Calculated properties

- clean Mo(100) surface after addition of 10.1 S/nm², recoil ejection of Mo from the surface, outward normal kick, Mo site with 9 Mo-Mo and 4 Mo-S bonds to the surface, 1.56 Å down from the uppermost atom, 0.79 nm² surface cell at 0 K: r²SCAN mean Mo-Mo bond length between it and the surface before the kick 3.01 Å, mean length of its Mo-S bonds to the surface before the kick 2.50 Å, pre-kick Bader charge of the kicked Mo 0.62 e, avg. Bader charge (bonded Mo neighbors, pre-kick) 0.32 e, avg. Bader charge (bonded S neighbors, pre-kick) -0.78 e